Computed values

Q: What does HISS give for 2 added H at a regular Ge-Ge bond near the nitridated GeO₂/Ge(001) interface (distance from interface 2 into the Ge: 1.1 Å) (remark: one site in one model; not checked against measurements)?
A: The binding energy (positive if bound) relative to 2 free H atoms (charge 0 before and after) is 3.93 eV, the binding energy (positive if bound) relative to 2 free H atoms (Fermi level at mid-gap of Ge) is 3.93 eV and the binding energy (positive if bound) relative to 2 free H atoms (Fermi level at the CBM of Ge) is 3.93 eV.

Task: estimate the HSE06 hybrid DFT result for O-deficient site (V_O) with 2 H added, close to the a-HfO₂/a-InGa₃Zn₂O₈ interface (within non-crystalline InGa₃Zn₂O₈, 0.7 Å from interface no. 1) (remark: one site in one model; not checked against measurements).
Answer: binding energy (positive if bound) relative to 2 free H atoms (charge 0 before and after) 3.81 eV

Task: estimate the r2SCAN meta-GGA result for an O vacancy with added 2 H near the interface of amorphous HfO2 on amorphous SiO2 (2.0 Å into the amorphous HfO2 from interface 1) (remark: one site in one model; a nearby site is lower; a lower state of another sort isn't counted; not checked against measurements).
Answer: binding energy (positive if bound) relative to 2 free H atoms (charge +1 before and after) 4.26 eV

Task: estimate the r2SCAN meta-GGA result for an O vacancy with added 2 H near the interface of Al-doped HfO2/SiO2 on Si(001) (0.5 Å into the amorphous SiO2 from interface 2, the first interface of SiO2 with HfO2) (remark: one site in one model; not checked against measurements).
Answer: binding energy (positive if bound) relative to 2 free H atoms (charge 0 before and after) 4.87 eV, binding energy (positive if bound) relative to 2 free H atoms (Fermi level at the VBM of Si) 4.87 eV, binding energy (positive if bound) relative to 2 free H atoms (Fermi level at mid-gap of Si) 4.87 eV and binding energy (positive if bound) relative to 2 free H atoms (Fermi level at the CBM of Si) 4.87 eV